r²SCAN+rVV10 run on Tm5Sb3 (space group P63/mcm) finished: average Bader charge of Tm = 1.19 e, average Bader charge of Sb = -1.98 e
r²SCAN+U run on Ti3Zn2MgO8 (space group #12) finished: average Bader charge of Mg = 1.75 e, average Bader charge of Zn = 1.35 e, average Bader charge of Ti = 2.15 e, average Bader charge of O = -1.36 e
r2SCAN run on GaTaPd2 (space group #123) finished: average Bader charge of Pd = -0.77 e, average Bader charge of Ta = 0.99 e, average Bader charge of Ga = 0.54 e
r2SCAN run on Cu6PS5Br (space group #161) finished: average Bader charge of Cu = 0.52 e, average Bader charge of P = 1.35 e, average Bader charge of S = -0.78 e, average Bader charge of Br = -0.60 e
r2SCAN run on SnZn2Au2 (space group #127) finished: average Bader charge of Au = -0.74 e, average Bader charge of Zn = 0.51 e, average Bader charge of Sn = 0.44 e
r²SCAN+U run on FeCoNiF6 (space group #102) finished: average Bader charge of Ni = 1.51 e, average Bader charge of Co = 1.56 e, average Bader charge of Fe = 1.61 e, average Bader charge of F = -0.78 e
r2SCAN run on SnZrHfC (space group #186) finished: average Bader charge of Hf = 1.66 e, average Bader charge of Zr = 1.58 e, average Bader charge of Sn = -1.00 e, average Bader charge of C = -2.25 e
r²SCAN+U+rVV10 run on MoKCl6 (space group #8) finished: average Bader charge of K = 0.89 e, average Bader charge of Mo = 2.17 e, average Bader charge of Cl = -0.51 e
r2SCAN run on PdBaF4 (space group #70) finished: average Bader charge of Ba = 1.74 e, average Bader charge of Pd = 1.15 e, average Bader charge of F = -0.72 e
r²SCAN+rVV10 run on Pb3Br5Cl (space group #12) finished: average Bader charge of Pb = 1.25 e, average Bader charge of Br = -0.61 e, average Bader charge of Cl = -0.69 e
r²SCAN+rVV10 run on Pu2Tl3NaSe6 (space group #12) finished: average Bader charge of Na = 0.86 e, average Bader charge of Tl = 0.56 e, average Bader charge of Pu = 1.80 e, average Bader charge of Se = -1.02 e
r2SCAN run on Rb2CmNb2O7 (space group #63) finished: average Bader charge of Rb = 0.85 e, ⟨q_Bader⟩(Cm) = 2.14 e, average Bader charge of Nb = 2.66 e, average Bader charge of O = -1.31 e
r²SCAN+rVV10 run on InPdTe4 (space group #12) finished: average Bader charge of Pd = -0.12 e, average Bader charge of In = 0.75 e, average Bader charge of Te = -0.16 e
r2SCAN run on Ga5NiGd3 (space group #189) finished: average Bader charge of Gd = 1.40 e, average Bader charge of Ni = -0.79 e, average Bader charge of Ga = -0.68 e
r2SCAN run on NbCuGe (space group Pnma) finished: average Bader charge of Nb = 1.02 e, average Bader charge of Cu = -0.26 e, average Bader charge of Ge = -0.76 e
r2SCAN run on Th2N2S (space group P-3m1) finished: average Bader charge of Th = 2.43 e, average Bader charge of N = -1.75 e, average Bader charge of S = -1.35 e